DFT results

Crystal; Space group; System; Method; Strain normal to the (001) plane [%]
HfZr3O8; P-4m2; -1.5% biaxial strain in the (001) plane; PBE; 0.702